Simulation summary

At the r²SCAN+rVV10 level, single-layer ZrNCl in contact with Td-MoTe2 shows an unrelaxed work of adhesion of 0.250 J/m², a vertical distance between the monolayer and the surface of 3.20 Å, a WF of the contact of 4.77 eV and a ΔE_vac on adding the sheet of 0.0317 eV.
At the r²SCAN+rVV10 level, a film of Bi(0001) on NbN(001) (rock salt type) shows a separation work of 0.880 J/m², an interfacial work of adhesion (bounded above by 2γ of the metal) of 0.622 J/m², a contact angle θ of 0 deg and an interface distance d_int of 2.83 Å.
At the r²SCAN+rVV10 with HSE06 band edges level, Fm-3m AgBr(111) on F-43m InP(111)B, fit 3 shows a valence band step from the substrate to the film of -0.868 eV and a conduction band step from the substrate to the film of -0.305 eV.
According to r²SCAN+rVV10 with HSE06 band edges, LaSeF(0001) deposited on Rb2PbCl6(111) has a valence band step from the substrate to the film of 1.08 eV and a conduction band step from the substrate to the film of 1.25 eV.
At the r²SCAN+rVV10 with HSE06 band edges level, monolayer GaS on RhTe2 (remark: this method failed a lab check: a barrier's change between two contacts, against spectra) shows an electron Schottky barrier of 1.35 eV and a hole Schottky barrier of 1.92 eV.
At the r²SCAN+rVV10 level, the Ag(111)/ZnO2H2(001) interface (remark: this method failed a lab check: work of separation) shows an ideal work of separation (W_sep) of 0.803 J/m².
At the r²SCAN+rVV10 level, P-6m2 WC(11-20) on P-3m1 CaCd2P2(10-11), fit 4 shows a d_min (film–substrate) of 1.80 Å and a dipole-induced potential shift at the interface of 1.09 eV.
At the r²SCAN+rVV10 level, the monoclinic MoO2(10-1)/Ni2Si(001) interface shows an ideal work of separation (W_sep) of 2.17 J/m², a d_min (film–substrate) of 1.63 Å and a contact potential difference V_CPD of 1.13 eV.
According to r²SCAN+rVV10, the CdTe(110)/CaZnF4(101) interface has an ideal work of separation (W_sep) of 0.361 J/m², a d_min (film–substrate) of 2.26 Å and a dipole-induced potential shift at the interface of 0.193 eV.
At the r²SCAN+rVV10 level, the Pt(100)/BaO(100) interface shows a d_min (film–substrate) of 2.21 Å and a dipole-induced potential shift at the interface of 4.09 eV.
According to r²SCAN+rVV10, the Rb2CaH4(001)/TiO2(100) [P42/mnm] interface has an ideal work of separation (W_sep) of 0.323 J/m², a d_min (film–substrate) of 2.84 Å and a dipole-induced potential shift at the interface of -1.28 eV.
According to r²SCAN+rVV10, P-6m2 MoP(0001) on I-42d CdSnP2(110), fit 2 (remark: this method failed a lab check: work of separation) has an ideal work of separation (W_sep) of 3.36 J/m².